First-principles data

According to PBEsol ΔSCF on r2SCAN+rVV10 geometries, an O atom (bonded to S) of intact adsorbed SOCl2 on (2×2)-O_fcc/Ir(111) at θ_O = 0.25 (at a coverage of 0.98/nm²) (remark: not checked against measurements; at best metastable, as a reacted form is lower) has a core-level O 1s binding-energy shift (relative to O bonded to S in gaseous SOCl2, after adding the adsorbate-free surface's work function) of -2.63 eV.
According to LAK ΔSCF on r2SCAN geometries, an O atom (neighbours Zn at 1.99 Å (which has 4 O), Zn at 2.07 Å (4 O), In at 2.10 Å (5 O), In at 2.11 Å (5 O)) in a-InZnO (In:Zn = 1:2) (no defects, quench #6) (remark: not checked against measurements; a learned potential made the glass) has a core-level O 1s binding-energy shift (relative to its element's mean in the defect-free film) of 0.27 eV.
At the LAK ΔSCF on r2SCAN geometries level, an O atom (neighbours Ga at 1.91 Å (which has 3 O), Zn at 1.94 Å (4 O), Zn at 2.11 Å (4 O), Zn at 2.13 Å (4 O); 2.37 Å from the defect) at an O vacancy (charge 0; the missing O was bonded to 2 Ga and 1 Zn; nearest metals Ga at 1.4 Å, Ga at 1.5 Å, Zn at 2.1 Å, Zn at 3.1 Å and Ga at 3.1 Å) in a-GaZnO (Ga:Zn = 2:1) (remark: not checked against measurements; a learned potential made the glass) shows a core-level O 1s binding-energy shift (relative to its element's mean in the defect-free film) of -0.12 eV.
At the LAK ΔSCF on r2SCAN geometries level, an O atom (neighbours Zn at 1.92 Å (which has 4 O), In at 2.16 Å (5 O), Zn at 2.29 Å (5 O), In at 2.30 Å (6 O); 3.09 Å from the defect) at an O vacancy holding one H (charge +1; as H on metal; the missing O was bonded to 1 In, 1 Ga and 2 Zn; nearest metals Ga at 1.8 Å, Zn at 2.2 Å, In at 2.5 Å, Zn at 2.9 Å and Ga at 3.2 Å) in a-In–Ga–Zn–O with cation ratio In:Ga:Zn = 1:1:2 (remark: not checked against measurements; a learned potential made the glass; without the cell's charged background, about 0.2 eV higher per unit of positive charge) shows a core-level O 1s binding-energy shift (relative to its element's mean in the defect-free film) of -0.51 eV.
According to r2SCAN ΔSCF, an O atom (neighbours Ga at 1.84 Å (which has 4 O), In at 2.15 Å (5 O), In at 2.16 Å (6 O); 3.11 Å from the defect) at an O vacancy with one H 2.1 Å away (charge -1; as H on metal; the missing O was bonded to 2 In and 1 Ga; the metals nearest to the vacant site are Ga at 1.5 Å, In at 1.7 Å, In at 2.3 Å, Ga at 3.8 Å and In at 3.9 Å) in amorphous In-Ga-Zn oxide (In:Ga:Zn = 2:1:1) (remark: not checked against measurements; a learned potential made the glass; metals trap two of the electrons, and in HSE06 such forms are almost never as stable as charge +1; without the cell's charged background, about 0.2 eV higher per unit of positive charge) has a core-level O 1s binding-energy shift (relative to its element's mean in the defect-free film) of -0.23 eV.
According to r2SCAN ΔSCF on HSE06 geometries, an O atom (bonded to 2 Al at 1.77 to 1.88 Å and 1 Ga at 1.85 Å; 4.7 Å from the defect's centre; 0.5 Å into the amorphous Al2O3 from the interface) at an O vacancy (charge 0; 1.4 Å into the amorphous InGaZn4O7 from the interface) in a stack of amorphous Al2O3 on amorphous InGaZn4O7 (remark: atoms' shifts narrowly missed their lab check; one small model of the interface) has a core-level O 1s binding-energy shift (relative to the mean line inside the amorphous Al2O3 without the defect) of 0.67 eV.
At the PBEsol ΔSCF on r2SCAN geometries level, Be on Ga's site next to S on O's site in β-Ga2O3 (C2/m) (charge +3, on the O site with 4 Ga at 1.87 to 2.07 Å and the Ga site with 6 O at 1.94 to 2.07 Å, atom: O with 1 S at 1.59 Å and 1 Ga at 1.92 Å, 1.6 Å from the defect) (remark: such values missed their lab check) shows a core-level O 1s binding-energy shift (relative to the same site in the perfect crystal) of 2.76 eV and a core-level O 1s binding-energy shift (relative to the mean over O's sites in the perfect crystal) of 2.54 eV.
According to PBEsol ΔSCF on r2SCAN geometries, an O atom (bonded to 2 Si at 1.57 to 1.59 Å with an angle of 154°; 2.5 Å from the defect's centre; 3.4 Å into the amorphous SiO2 from the electrode's outer plane) at interstitial O (1.8 Å into the amorphous SiO2 from the electrode's outer plane) in a stack of a-SiO2 between two TiN(001) contacts (1.7 extra O/nm²) (remark: atoms' shifts narrowly missed their lab check; one small model of the interface) has a core-level O 1s binding-energy shift (relative to the same atom without the defect) of -0.03 eV, an initial-state part of the O 1s shift (relative to the same atom without the defect) of -0.51 eV and a final-state (screening) part of the O 1s shift (relative to the same atom without the defect) of 0.48 eV.
According to RPBE ΔSCF on r2SCAN+rVV10 geometries, an O atom (bonded to C and Hf, and to Ru of the surface) of intact adsorbed Hf(MeCp)2Me(OMe) on Ru(0001), with a quarter layer of O in hcp hollows (2×2) (coverage 0.57 per nm²) (remark: not checked against measurements; at best metastable, as a reacted form is lower) has a core-level O 1s binding-energy shift (relative to O bonded to C and Hf in gaseous Hf(MeCp)2Me(OMe), after adding the adsorbate-free surface's work function) of -0.64 eV.
At the r2SCAN ΔSCF level, Sr_Hf-H_i in monoclinic hafnium oxide (P21/c, monoclinic) (charge -1, atom: O with 1 H at 0.97 Å, 2 Hf at 2.10 to 2.20 Å, 1 Sr at 2.35 Å and 1 O at 2.54 Å, 1.0 Å from the defect) (remark: such values missed their lab check) shows a core-level O 1s binding-energy shift (relative to the same site in the perfect crystal) of 1.70 eV, a core-level O 1s binding-energy shift (relative to the mean over O's sites in the perfect crystal) of 1.45 eV, an initial-state part of the O 1s shift (relative to the same site in the perfect crystal) of 0.90 eV and a final-state (screening) part of the O 1s shift (relative to the same site in the perfect crystal) of 0.80 eV.
According to HSE06 ΔSCF on r2SCAN geometries, an O atom (neighbours Ga at 1.84 Å (which has 4 O), Ga at 1.91 Å (4 O), Ga at 1.94 Å (3 O); 2.43 Å from the defect) at an O vacancy (charge 0; the missing O was bonded to 2 In and 1 Ga; nearest metals Ga at 1.4 Å, In at 2.1 Å, In at 2.5 Å, Ga at 2.9 Å and Ga at 3.3 Å) in a-InGaO (In:Ga = 1:2) (remark: not checked against measurements; a learned potential made the glass) has a core-level O 1s binding-energy shift (relative to its element's mean in the defect-free film) of 0.35 eV.
According to r2SCAN ΔSCF, an O atom (neighbours Ga at 1.86 Å (which has 4 O), Ga at 1.92 Å (3 O), In at 2.11 Å (6 O); 3.03 Å from the defect) at an O vacancy with one H 2.7 Å away (charge -1; as H on metal; the missing O was bonded to 1 In, 1 Ga and 1 Zn; the metals nearest to the vacant site are Ga at 1.6 Å, Zn at 1.7 Å, In at 2.3 Å, Zn at 3.2 Å and Zn at 3.7 Å) in a-In–Ga–Zn–O with cation ratio In:Ga:Zn = 5:1:6 (remark: not checked against measurements; a learned potential made the glass; it may ionize in a larger cell; metals trap two of the electrons, and in HSE06 such forms are almost never as stable as charge +1; without the cell's charged background, about 0.2 eV higher per unit of positive charge) has a core-level O 1s binding-energy shift (relative to its element's mean in the defect-free film) of 0.23 eV.
According to RPBE ΔSCF on r2SCAN+rVV10 geometries, an O atom (in C11H10Co2O5; bonded to C, and to 2 Mo of the surface) of the adsorbed product of the step CCTBA → CO* + C11H10Co2O5* (CCTBA dissociates at its Co-C bond) on bare Mo(110) (coverage 0.89 per nm²) (remark: not checked against measurements; the product may have lower forms) has a core-level O 1s binding-energy shift (relative to O bonded to C in gaseous CCTBA, after adding the adsorbate-free surface's work function) of -3.55 eV.
According to PBEsol ΔSCF on r2SCAN+rVV10 geometries, an O atom (in C5HCuF6O2; bonded to C and Cu; one of 2 alike) of the adsorbed product of the step O-H* + Cu(hfac)2 → O-Cu(hfac)* + Hhfac on (101)-oriented α-cristobalite SiO2 with a single-silanol surface concentration of 4.9 × 10¹⁴ cm⁻² (at a coverage of 0.61/nm²) (remark: not checked against measurements; the product may have lower forms) has a core-level O 1s binding-energy shift (relative to O bonded to 2 H in gaseous H2O) of -1.23 eV.
According to r2SCAN ΔSCF, an O atom (bonded to 3 Al at 1.78 to 1.84 Å; 4.8 Å into the amorphous Al2O3 from the electrode's outer plane) in a stack of Al2O3 (amorphous) between the (111) faces of two platinum electrodes (remark: atoms' shifts narrowly missed their lab check; one small model of the interface; the shift's zero is unsure by a few tenths of an eV) has a core-level O 1s binding-energy shift (relative to the mean line 3 to 5.5 Å from the metal in the amorphous Al2O3) of 0.21 eV.
According to LAK ΔSCF on r2SCAN geometries, an O atom (neighbours Ga at 1.91 Å (which has 3 O), Zn at 2.00 Å (4 O), Zn at 2.00 Å (4 O), Zn at 2.17 Å (4 O); 2.48 Å from the defect) at an O vacancy (charge 0; the missing O was bonded to 1 Ga and 3 Zn; nearest metals Ga at 1.4 Å, Zn at 1.7 Å, Zn at 2.0 Å, Zn at 2.3 Å and Zn at 3.4 Å) in a-GaZnO (Ga:Zn = 1:5) (remark: not checked against measurements; a learned potential made the glass) has a core-level O 1s binding-energy shift (relative to its element's mean in the defect-free film) of 0.22 eV.
According to PBEsol ΔSCF on r2SCAN+rVV10 geometries, a surface O atom (bonded to 2 La, and to Si of the adsorbate; accepting an H bond from O; level with the adsorbate-free surface's top heavy atom) beside the adsorbed product of the step O-H* + SiH3(NiPr2) → O-SiH3* + HNiPr2 on (0001) face of hexagonal-phase La2O3 after hydroxylation, with OH at an areal density of 10.0 nm⁻² (at a coverage of 0.83/nm²) (remark: its lab check passed, but had no case like this; one of several forms of this termination; the surface is metastable, as it has a lower form; the substrate's O line converged slowly; the product may have lower forms; a little less sure, as it converged slowly) has a core-level O 1s binding-energy shift (relative to the substrate's own line) of 1.94 eV.
According to PBEsol ΔSCF on r2SCAN geometries, Ga on Al's site next to Ga on Al's site in α-Al2O3 (R-3c) (charge 0, atom: O with 2 Al at 1.85 Å and 2 Ga at 2.05 Å, 2.0 Å from the defect) (remark: such values missed their lab check) has a core-level O 1s binding-energy shift (relative to the perfect crystal) of -0.27 eV.
At the r2SCAN ΔSCF on r2SCAN+rVV10 geometries level, an O atom (in O4Ru; bonded to Ru, and to 2 Ga of the surface) of reacted RuO4 (split into O3Ru (on Ga and N) and O (on Ga)) on clean GaN(10-10) slab (at a coverage of 1.01/nm²) (remark: not checked against measurements; other products may be lower; less sure, as electrons probably drifted into a level that the hole pulls down) shows a core-level O 1s binding-energy shift (relative to O bonded to Ru in gaseous RuO4) of -4.76 eV and a final-state (screening) part of the O 1s shift (relative to O bonded to Ru in gaseous RuO4) of -2.02 eV.
At the r2SCAN ΔSCF level, an O atom (neighbours Ga at 1.87 Å (which has 5 O), In at 1.99 Å (5 O), In at 2.17 Å (6 O); 2.56 Å from the defect) at an O vacancy (charge +2; the missing O was bonded to 2 In and 2 Ga; nearest metals In at 2.2 Å, Ga at 2.3 Å, Ga at 2.4 Å, In at 2.7 Å and Ga at 3.3 Å) in amorphous InGaZnO4 (remark: not checked against measurements; a learned potential made the glass; without the cell's charged background, about 0.2 eV higher per unit of positive charge) shows a core-level O 1s binding-energy shift (relative to its element's mean in the defect-free film) of -0.24 eV.
At the PBEsol ΔSCF on HSE06 geometries level, an O atom (bonded to 3 Hf at 2.00 to 2.12 Å; 2.6 Å from the defect's centre; 3.8 Å into the amorphous HfO2 from the interface) at an O vacancy (charge 0; 3.2 Å into the amorphous HfO2 from the interface) in a stack of HfO2/Si(001) interface (remark: atoms' shifts narrowly missed their lab check; one small model of the interface) shows a core-level O 1s binding-energy shift (relative to the mean line inside the amorphous HfO2 without the defect) of 0.35 eV, an initial-state part of the O 1s shift (relative to the mean line inside the amorphous HfO2 without the defect) of 0.44 eV and a final-state (screening) part of the O 1s shift (relative to the mean line inside the amorphous HfO2 without the defect) of -0.09 eV.
At the HSE06 ΔSCF on r2SCAN geometries level, an O atom (neighbours Ga at 1.85 Å (which has 4 O), Zn at 1.86 Å (3 O), Zn at 1.92 Å (4 O); 3.38 Å from the defect) at an O vacancy holding one H (charge +1; as H on metal; the missing O was bonded to 2 In and 1 Zn; nearest metals In at 2.1 Å, Zn at 2.5 Å, Zn at 2.6 Å, In at 2.7 Å and Zn at 3.2 Å) in amorphous In-Ga-Zn oxide (In:Ga:Zn = 2:1:2) (remark: not checked against measurements; a learned potential made the glass; without the cell's charged background, about 0.2 eV higher per unit of positive charge) shows a core-level O 1s binding-energy shift (relative to its element's mean in the defect-free film) of -0.17 eV.
At the r2SCAN ΔSCF on HSE06 geometries level, an O atom (bonded to 3 Al at 1.80 to 2.01 Å; 5.1 Å from the defect's centre; 3.2 Å into the amorphous Al2O3 from the interface) at an O vacancy (charge +2; 1.2 Å into the amorphous Al2O3 from the interface) in a stack of amorphous Al2O3 on amorphous InGa3Zn2O8 (remark: atoms' shifts narrowly missed their lab check; one small model of the interface; includes a wider rearrangement of the stack; atoms move off their sites) shows a core-level O 1s binding-energy shift (relative to the mean line inside the amorphous Al2O3 without the defect) of 0.44 eV.
At the PBEsol ΔSCF on r2SCAN geometries level, P_Si-H_i in zircon-type hafnium silicate (charge 0, atom: O with 1 P at 1.63 Å and 2 Hf at 2.12 to 2.17 Å, 1.6 Å from the defect) (remark: such values missed their lab check) shows a core-level O 1s binding-energy shift (relative to the perfect crystal) of 0.12 eV.
At the PBEsol ΔSCF on r2SCAN geometries level, Sb_Ge-Vac_O in tetragonal germanium dioxide (charge +1, atom: O with 2 Ge at 1.86 Å and 1 Sb at 2.03 Å, 2.0 Å from the defect) (remark: such values missed their lab check) shows a core-level O 1s binding-energy shift (relative to the perfect crystal) of 0.23 eV.
At the r2SCAN ΔSCF on HSE06 geometries level, an O atom (bonded to 2 Si at 1.65 Å with an angle of 143°; 1.7 Å from the defect's centre; at the interface) at a Si dangling bond (backed by two Si and one O) (charge 0; spin moment 1 μB; 0.6 Å into the Si from the interface) in a stack of HfSiO4/Si(001) interface (remark: atoms' shifts narrowly missed their lab check; one small model of the interface; the mean of any spin-split line) shows a core-level O 1s binding-energy shift (relative to the mean line inside the amorphous HfSiO4 without the defect) of -0.38 eV.
According to PBEsol ΔSCF on HSE06+D3(BJ) geometries, an O atom (bonded to 1 H at 0.97 Å and 2 Hf at 2.10 to 2.19 Å; bonded to the added H; 1.0 Å into the amorphous HfO2 from the interface) at Cl on S's site with added H (charge +2; 0.6 Å into the monolayer MoS2 from the interface) in a stack of a-HfO2/ML-MoS2 (remark: atoms' shifts narrowly missed their lab check; one small model of the interface) has a core-level O 1s binding-energy shift (relative to the mean line inside the amorphous HfO2 without the defect) of 1.51 eV, an initial-state part of the O 1s shift (relative to the mean line inside the amorphous HfO2 without the defect) of 1.06 eV and a final-state (screening) part of the O 1s shift (relative to the mean line inside the amorphous HfO2 without the defect) of 0.45 eV.
According to r2SCAN ΔSCF, the O atom (of those within 4 Å) whose 1s level changes most at an O vacancy holding one H (charge -1; with two electrons trapped on metals) in amorphous In-Ga oxide (In:Ga = 2:1) (remark: not checked against measurements; a learned potential made the glass; without the cell's charged background, about 0.2 eV higher per unit of positive charge; most sites may ionize in a larger cell; some sites aren't minima in HSE06; some sites include a lasting rearrangement of the glass; most sites are probably less stable than at charge +1) has a core-level O 1s binding-energy shift (relative to its element's mean in the defect-free film, mean over 23 sites) of -0.16 eV, a core-level O 1s binding-energy shift (relative to its element's mean in the defect-free film, lowest of 23 sites) of -1.21 eV, a core-level O 1s binding-energy shift (relative to its element's mean in the defect-free film, highest of 23 sites) of 0.51 eV, a core-level O 1s binding-energy shift (relative to its element's mean in the defect-free film, mean over the 7 sites where it's bonded to 2 In and 1 Ga) of -0.24 eV, a core-level O 1s binding-energy shift (relative to its element's mean in the defect-free film, mean over the 3 sites where it's bonded to 2 In and 2 Ga) of 0.00 eV and a core-level O 1s binding-energy shift (relative to its element's mean in the defect-free film, mean over the 5 sites where it's bonded to 3 In and 1 Ga) of -0.04 eV.
At the r2SCAN ΔSCF on r2SCAN+rVV10 geometries level, an O atom (in C2H4O2; bonded to H and C) of reacted acetic acid (inserted into a surface Si-Si bond) on clean Si(111)-(2×2) adatom–rest-atom surface (at a coverage of 0.65/nm²) (remark: not checked against measurements; the real surface's full reconstruction is left out; other products may be lower) shows a core-level O 1s binding-energy shift (relative to O bonded to H and C in gaseous AcOH) of -3.49 eV, an initial-state part of the O 1s shift (relative to O bonded to H and C in gaseous AcOH) of -0.79 eV and a final-state (screening) part of the O 1s shift (relative to O bonded to H and C in gaseous AcOH) of -2.70 eV.
At the LAK ΔSCF on r2SCAN geometries level, an O atom (neighbours Zn at 1.98 Å (which has 4 O), Zn at 2.00 Å (4 O), Zn at 2.11 Å (2 O), In at 2.11 Å (5 O); H at 2.30 Å; 2.3 Å from the defect) at an O vacancy with one H 2.3 Å away (charge -1; as H on metal; the missing O was bonded to 1 In and 4 Zn; the metals nearest to the vacant site are Zn at 1.5 Å, Zn at 1.7 Å, Zn at 2.0 Å, Zn at 2.4 Å and In at 2.4 Å) in amorphous In-Zn oxide (In:Zn = 1:5) (remark: not checked against measurements; a learned potential made the glass; it may ionize in a larger cell; metals trap two of the electrons, and in HSE06 such forms are almost never as stable as charge +1; without the cell's charged background, about 0.2 eV higher per unit of positive charge) shows a core-level O 1s binding-energy shift (relative to its element's mean in the defect-free film) of 0.20 eV.
According to r2SCAN ΔSCF, an O atom (neighbours Zn at 2.04 Å (which has 4 O), In at 2.15 Å (6 O), In at 2.17 Å (5 O), In at 2.42 Å (6 O); 3.99 Å from the defect) at an O vacancy holding one H (charge +1; as H on metal; the missing O was bonded to 3 In; nearest metals In at 2.1 Å, In at 2.2 Å, In at 2.5 Å, Zn at 3.1 Å and Zn at 3.1 Å) in a-InZnO (In:Zn = 2:1) (remark: not checked against measurements; a learned potential made the glass; without the cell's charged background, about 0.2 eV higher per unit of positive charge) has a core-level O 1s binding-energy shift (relative to its element's mean in the defect-free film) of 0.60 eV.
According to HSE06 ΔSCF on r2SCAN geometries, C_O-Y_Zr in monoclinic zirconia (charge +3, on the O site with 3 Zr at 2.05 to 2.16 Å, atom: O with 1 C at 1.30 Å, 2 Zr at 2.27 to 2.57 Å and 1 Y at 2.29 Å, 1.3 Å from the defect) (remark: such values missed their lab check) has a core-level O 1s binding-energy shift (relative to the same site in the perfect crystal) of 3.77 eV and a core-level O 1s binding-energy shift (relative to the mean over O's sites in the perfect crystal) of 3.52 eV.